Computed values

compound & symmetry & case & theory & remark & result \\
\hline
monoclinic WCrSi$_{4}$ & C2/m & - & DFT (PBE) & - & DOS near E$_{F}$ (about ±0.2 eV) 0.119 states/eV per atom \\
B2 NiAl & Pm-3m & (110) surface, 6.1 Å film & DFT (r2SCAN) & - & DOS near E$_{F}$ (about ±0.2 eV) 0.531 states/eV per atom \\
hexagonal Be (beryllium) & P6$_{3}$/mmc & (11$\bar{2}$0)-oriented surface, 3.4 Å film & DFT (PBEsol) & - & DOS near E$_{F}$ (about ±0.2 eV) 0.160 states/eV per atom \\
cubic Au (gold) & Fm$\bar{3}$m & - & DFT (PBE) & - & DOS near E$_{F}$ (about ±0.2 eV) 0.278 states/eV per atom; Fermi-surface average of v$_{F}$ 13.56 10⁵ m/s \\
monoclinic TaNb$_{4}$Ru$_{5}$(100) & C2/m & 19.9 Å film & DFT (PBEsol) & - & DOS near E$_{F}$ (about ±0.2 eV) 0.663 states/eV per atom \\
MgAl$_{5}$ & - & film with its surfaces parallel to the (010) planes, about 7 Å thick ({110} on the underlying cubic axes) & r²SCAN+SOC & - & DOS near E$_{F}$ (about ±0.2 eV) 0.439 states/eV per atom \\
LiFeSSe & P3m1 & (11-20) surface, 8.8 Å film & DFT (r2SCAN) & doubtful & DOS near E$_{F}$ (about ±0.2 eV) 0.529 states/eV per atom \\
cubic Nb (niobium) & Im$\bar{3}$m & (111)-oriented surface, 4.8 Å film & rev-vdW-DF2 & - & DOS near E$_{F}$ (about ±0.2 eV) 0.921 states/eV per atom \\
hexagonal TiTaSi$_{2}$(11$\bar{2}$0) & P$\bar{6}$m2 & 8.7 Å film & DFT (PBE) & - & DOS near E$_{F}$ (about ±0.2 eV) 0.644 states/eV per atom \\
B2 HfRu(110) & Pm$\bar{3}$m & 6.8 Å film & DFT (PBE) & - & DOS near E$_{F}$ (about ±0.2 eV) 0.619 states/eV per atom \\
orthorhombic CaAg(010) & Cmcm & 22.8 Å film & DFT (PBE) & doubtful & DOS near E$_{F}$ (about ±0.2 eV) 0.684 states/eV per atom \\
TiH$_{2}$ (titanium hydride) & - & film with its surfaces parallel to the (101) planes, about 8 Å thick, with F for the outermost H & DFT (PBEsol) & - & DOS near E$_{F}$ (about ±0.2 eV) 0.527 states/eV per atom \\